First-principles data

SnMgO2 (Cm)
functional: rev-vdW-DF2
average Mg-site bond length (2 nearest neighbors): 1.989 Å